Simulation summary

DFT-HSE06 gives Zn3SSeTe [Cm] (+1.12% shear strain between [001] and [010]) a calculated lowest direct band-gap energy E$_{dir}$ of 2.128 eV.
DFT-r2SCAN predicts that TiVI$_6$ [P$\bar{3}$1m] (remark: not the ground state) has a largest local spin magnetic moment μ$_{spin}$ of 2.483 μ_B.
GFN1-xTB (tight binding) gives Mo4TeSSe6 [Cm] (remark: doubtful: it relaxed to a cell whose proportions differ from the given one's by over 8%) a hole conductivity effective mass (directional harmonic mean) of 1.325 m0, a G$_{Hill}$ of 26.74 GPa, a Young's modulus (Voigt–Reuss–Hill average) of 67.90 GPa, a maximum phonon frequency at Γ (simulation cell) of 333.7 1/cm and a Poisson's ratio (Voigt–Reuss–Hill average) of 0.269.
DFT-PBEsol predicts that AlPS$_4$ (aluminum thiophosphate) [I$\bar{4}$] has a C$_{13}$ of 23.31 GPa, a C$_{33}$ of 40.77 GPa, a C$_{44}$ of 26.89 GPa, a Poisson's ratio (Voigt–Reuss–Hill average) of 0.226, a polycrystalline P-wave velocity of 4.438 km/s and a transverse wave speed c$_T$ in a polycrystalline solid of 2.641 km/s.
DFT-PBEsol predicts that NiRu$_3$Co$_4$ [C222] (remark: without LO-TO splitting) has a highest phonon wavenumber at q = 0 (without LO–TO splitting) of 270 1/cm.
DFT-PBEsol gives NiRh$_5$ [P$\bar{6}$m2] a V/N of 13 Å^3/atom.
DFT-PBEsol predicts that RbBeP [P6$_3$/mmc] (remark: doubtful) has a static dielectric constant of 10.
DFT (LDA) predicts that MgScAu2 [P63/mmc] has a V/N of 18 Å^3/atom.